When CuCoTiSe4 in Imma is calculated with DFT (LDA) (remark: doubtful: it includes the strain energy of another functional's geometry), the E_form is -0.59 eV/atom.
When monoclinic MgWSe4 in P2/c is calculated with DFT (r2SCAN), the E_form is -0.54 eV/atom.
When monoclinic CoCu2Al in C2/m is calculated with BEEF-vdW (remark: doubtful: it includes the strain energy of another functional's geometry), the E_form is -0.11 eV/atom.
We ran DFT (r2SCAN) on Sc6InGaN8 in C2 and found that its E_form is -1.64 eV/atom.
We ran MACE-MPA-0+D3(BJ) (machine-learned potential) on trigonal In5GaSe3S3 in P3m1 and found that its E_form is -0.55 eV/atom.
We ran rMS-RPBEl on orthorhombic Mg3Y2Cu2 in Cmmm and found that its E_form is -0.17 eV/atom.
When a 2D sheet of rhombohedral ZrTiSnS6 in R3 (1 layer thick) is calculated with HSE06+D3(BJ) (remark: doubtful: it includes the strain energy of another functional's geometry), the E_form is -1.13 eV/atom.
When rhombohedral Cd4ZnSeTe4 in R3m is calculated with SevenNet-0 (machine-learned potential), the E_form is -0.50 eV/atom.
When tetragonal W2CoPt in I4/mmm is calculated with hybrid DFT (HSE06) (remark: doubtful: it includes the strain energy of another functional's geometry), the E_form is 0.10 eV/atom.
When monoclinic NbSn2PtS8 in P2/m is calculated with r2SCAN+D3(BJ)+SOC, the E_form is -0.66 eV/atom.
When Rb3K3Cd6As5P in P31m is calculated with hybrid DFT (HSE06), the E_form is -0.46 eV/atom.
We ran DFT-PBEsol on orthorhombic SmSeO3Cl in Pnma and found that its E_form is -1.89 eV/atom.